We ran DFT-PBEsol on S at a Σ = 13 (510)[001] symmetric tilt GB in body-centred cubic Mo (areal solute density 1/0.76 nm⁻²) (remark: the same calculation in r2SCAN missed its lab check) and found that its E_seg at the most favorable segregation site, relative to a substitutional site in bulk Mo (negative if bound) is -2.71 eV.